First-principles data

Compound & Space group & System & Method & Substitution energy E$_{sub}$ [eV] \\
\hline
hexagonal Nb$_{2}$AuC & #194 & substitutional N on the C site, 1 of 8 replaced & r²SCAN & -0.91 \\
orthorhombic Y$_{2}$Ir$_{3}$PdGa$_{4}$ & #21 & substitutional Co on the Ir site (4-fold site), 1 of 9 replaced & PBEsol & 0.75 \\
tetragonal Ti$_{2}$TaSn & #131 & substitutional Hf on the Ti site, 1 of 16 replaced & PET-OMat-S (machine-learned potential) & 0.18 \\
orthorhombic Pd$_{5}$Al$_{3}$ & #55 & substitutional Li on the Al site (8-fold site), 1 of 12 replaced & PBEsol & 0.84 \\